compound; system; theory; remark; BE(O 1s) relative to E_vac of the surface prior to adsorption (single-line experimental calibration) [eV]; O 1s relative binding energy (substrate line set to zero) [eV]
α-cristobalite SiO2 (101) with silanol number α_OH = 4.9 nm⁻² (single silanols); "surface O atom (bonded to H and Si, and to Ta of the adsorbate; level with the adsorbate-free surface's top heavy atom) beside the adsorbed product of the step O-TaCl4* + BEt3 → O-TaEtCl3* + BEt2Cl (earlier: TaCl5 binds at O-H and loses Cl as HCl), coverage 0.61 per nm²"; HSE06 ΔSCF on r²SCAN+rVV10 geometries; "its lab check passed, but had no case like this; the product may have lower forms"; 539.09; 1.13